{"formula": "CuMgSTe", "sg": "P4/mmm, tetragonal", "case": "pressure: 3 GPa", "xc": "PBEsol", "index of refraction at 589 nm": 1.794, "absorption index k at 589 nm": 0.778, "index of refraction at 193 nm": 2.077, "absorption index k at 193 nm": 2.074}
{"formula": "BaSrAg2O8", "sg": "P1", "xc": "LAK", "remark": "doubtful: it includes the strain energy of another functional's geometry", "formation energy from the elements [eV atom⁻¹]": -1.12}
{"formula": "GaIr2W", "sg": "P4/mmm, tetragonal", "xc": "MACE-MPA-0 (machine-learned potential)", "elastic stiffness c44 [GPa]": 115.6, "Poisson's ratio from the Hill-averaged bulk and shear moduli": 0.319, "polycrystalline P-wave velocity [km/s]": 4.936, "transverse acoustic velocity v_T in polycrystalline form [km/s]": 2.546, "θ_D from elastic constants [K]": 347.1}
{"formula": "C4H7I2NTe2", "sg": "Cc", "xc": "r2SCAN", "m_h* (harmonic average over directions) [m_0]": 3.046, "G_H [GPa]": 4.16, "VRH-averaged elastic modulus E [GPa]": 10.63, "Poisson's ratio from the Hill-averaged bulk and shear moduli": 0.278, "polycrystalline P-wave velocity [km/s]": 1.994}
{"formula": "Ag2Te3", "sg": "Fdd2", "xc": "PBEsol", "remark": "doubtful", "b [Å]": 18.88, "unit cell dimension c [Å]": 4.434}
{"formula": "AlBi2FeO6", "sg": "P4/mmm, tetragonal", "xc": "WC", "total magnetic moment per atom [μB/atom]": 0.42}
{"formula": "pyrite iridium diselenide", "xc": "LDA", "Poisson's ratio from the Hill-averaged bulk and shear moduli": 0.305, "polycrystalline P-wave velocity [km/s]": 4.886, "transverse acoustic velocity v_T in polycrystalline form [km/s]": 2.588, "θ_D from elastic constants [K]": 326.5}
{"formula": "CdCl2O2Sn2", "sg": "C2/m, monoclinic", "xc": "r2SCAN+rVV10", "lattice parameter along the a axis [Å]": 12.55, "b [Å]": 3.650, "unit cell dimension c [Å]": 7.990, "density [g/cm^3]": 5.090, "avg. NN distance r_NN [Å]": 2.319, "∠(a, c) of the conventional cell [deg]": 126.2}